First-principles data

| Crystal | Symmetry | System | Theory | Remark | Calculated direct gap Eg,dir [eV] |
|---|---|---|---|---|---|
| Li2BaAs2 | #139 | (100) surface plane, d_slab = 6.7 Å | GGA-PBEsol | doubtful: the gap is so narrow that the bands may be crossed or inverted | 0.191 |